{"formula": "Pd(111)/Pb-terminated PbTiO3(100) interface", "xc": "r2SCAN+rVV10", "interfacial distance [Å]": 2.40}
{"formula": "Mo(110)/YOF(0001) interface", "xc": "r2SCAN+rVV10", "interfacial distance [Å]": 2.37}
{"formula": "Ir(001)/BaO-terminated BaTiO3(001) interface", "xc": "r2SCAN+rVV10", "remark": "the interface didn't stay intact", "interfacial distance [Å]": 2.54}
{"formula": "Ir(111)/graphite-structured C(0001) interface", "xc": "r2SCAN+rVV10", "interfacial distance [Å]": 3.49}
{"formula": "Rh(111) on ZnF2(110) (rutile structure)", "xc": "r2SCAN+rVV10", "interfacial distance [Å]": 2.08}
{"formula": "Ag(001)/TeO2(100) interface", "xc": "r2SCAN+rVV10", "interfacial distance [Å]": 2.25}
{"formula": "CuPd(110) on Ti-ended PbTiO3(100) (tetragonal perovskite structure)", "xc": "r2SCAN+rVV10", "interfacial distance [Å]": 2.19}
{"formula": "Au(001)/B2O3(01−11) interface", "xc": "r2SCAN+rVV10", "interfacial distance [Å]": 2.71}